DFT results

In$_{2}$GaTeSe$_{2}$ (P3m1), under uniaxial strain of +1.6% in the [11$\bar{2}$0] direction, other dimensions fixed by rVV10 => energy relative to the unstrained cell 1.466 meV/atom, uniaxial stress, positive in tension 0.933 GPa
L12 Pt3Ag (Pm-3m), -1% uniaxial strain along [110] by PET-OMat-S (machine-learned potential) => energy relative to the unstrained cell 0.872 meV/atom, uniaxial stress, positive in tension -1.789 GPa
Ga$_{2}$AlP$_{2}$As (P3m1), under biaxial strain of +1.2% in the (0001) plane by PBEsol => energy relative to the unstrained cell 3.041 meV/atom, mean in-plane stress, positive in tension 2.070 GPa
SrThBr$_{6}$ (R$\bar{3}$), under biaxial strain of +2% in the (0001) plane by r2SCAN => energy relative to the unstrained cell 1.425 meV/atom, mean in-plane stress, positive in tension 0.278 GPa
SnSe$_{2}$O$_{6}$ (P2$_{1}$/c), under biaxial strain of +2.4% in the (100) plane, other dimensions fixed by LDA => energy relative to the unstrained cell 5.248 meV/atom, mean in-plane stress, positive in tension 2.368 GPa
MgPb5SSe5 (P2/m), +3% biaxial strain in the (001) plane by LDA => energy relative to the unstrained cell 11.56 meV/atom, mean in-plane stress, positive in tension 2.340 GPa
SrSi2-type BaSi$_{2}$, under biaxial strain of -2% in the (111) plane by LDA => energy relative to the unstrained cell 8.821 meV/atom, mean in-plane stress, positive in tension -3.039 GPa
RbKCaSnO$_{4}$ (P2/m), under biaxial strain of -3% in the (001) plane by r2SCAN+rVV10+SOC => energy relative to the unstrained cell 19.46 meV/atom, mean in-plane stress, positive in tension -7.213 GPa
GaAlAs2 (P3m1), +1% biaxial strain in the (0001) plane by SCAN => energy relative to the unstrained cell 2.445 meV/atom, mean in-plane stress, positive in tension 1.727 GPa
SrCaCdAsSb (Cmc2$_{1}$), under uniaxial strain of +2% in the [100] direction, other dimensions fixed by PBEsol => energy relative to the unstrained cell 3.295 meV/atom, uniaxial stress, positive in tension 1.821 GPa
ordered Cd$_{0.625}$Hg$_{0.375}$S (P3m1), under biaxial strain of -3% in the (0001) plane, other dimensions fixed by r2SCAN => energy relative to the unstrained cell 20.33 meV/atom, mean in-plane stress, positive in tension -4.485 GPa
SnGe$_{2}$ (P$\bar{3}$m1), under biaxial strain of +1% in the (0001) plane, other dimensions fixed by PET-OMat-S (machine-learned potential) => energy relative to the unstrained cell 2.103 meV/atom, mean in-plane stress, positive in tension 1.172 GPa
K2NiF4-type Ba$_{2}$ZrO$_{4}$, -1% strain applied along the [100] axis by PET-MAD-S 1.6 (machine-learned potential) => energy relative to the unstrained cell 1.117 meV/atom, uniaxial stress, positive in tension -2.104 GPa
chalcostibite CuSbS2 (Pnma), +1% uniaxial strain along [001], other dimensions held by r2SCAN+rVV10 => energy relative to the unstrained cell 0.498 meV/atom, uniaxial stress, positive in tension 0.761 GPa
CaMg$_{5}$P$_{4}$ (P$\bar{3}$m1), under biaxial strain of +2.4% in the (0001) plane, other dimensions fixed by PBEsol+D3 => energy relative to the unstrained cell 11.98 meV/atom, mean in-plane stress, positive in tension 3.702 GPa
ordered Sn$_{0.1}$Ge$_{0.3}$Si$_{0.6}$ (I$\bar{4}$m2), -1% strain applied along the [110] axis by PET-MAD-S 1.6 (machine-learned potential) => energy relative to the unstrained cell 0.550 meV/atom, uniaxial stress, positive in tension -0.817 GPa
Cd2SeTe (R3m), +2% uniaxial strain along [0001] by bond-order (force field) => energy relative to the unstrained cell 1.935 meV/atom, uniaxial stress, positive in tension 1.064 GPa
bromellite (BeO), under uniaxial strain of -2.25% in the [0001] direction, other dimensions fixed by PBEsol => energy relative to the unstrained cell 5.564 meV/atom, uniaxial stress, positive in tension -11.10 GPa
Rb$_{2}$PdAsP (P2$_{1}$/m), under biaxial strain of +2.4% in the (001) plane by PBEsol => energy relative to the unstrained cell 2.650 meV/atom, mean in-plane stress, positive in tension 0.579 GPa
beta-Y$_{2}$Si$_{2}$O$_{7}$ (C2/m), under biaxial strain of +2% in the (001) plane by PBEsol => energy relative to the unstrained cell 6.471 meV/atom, mean in-plane stress, positive in tension 3.967 GPa
AuPS$_{2}$ (Cm), +0.8% strain applied along the [001] axis by r2SCAN+D3(BJ) => energy relative to the unstrained cell 0.221 meV/atom, uniaxial stress, positive in tension 0.416 GPa
4H-SiC, under biaxial strain of -1.2% in the (0001) plane by PET-OMat-S (machine-learned potential) => energy relative to the unstrained cell 5.630 meV/atom, mean in-plane stress, positive in tension -7.340 GPa
Al5P2As2Bi (R3m), -1.5% biaxial strain in the (0001) plane by PET-OMAD-S (machine-learned potential) => energy relative to the unstrained cell 4.609 meV/atom, mean in-plane stress, positive in tension -2.154 GPa
AlSiP (P3m1), -1.5% biaxial strain in the (0001) plane by rSCAN => energy relative to the unstrained cell 6.284 meV/atom, mean in-plane stress, positive in tension -3.294 GPa